We ran DFT-HSE06 on Pt4SnGe3Se4 (space group P1) and found that its energy of mixing from PtSnSe and PtGeSe in the Pca21 structure is 17.76 meV/atom.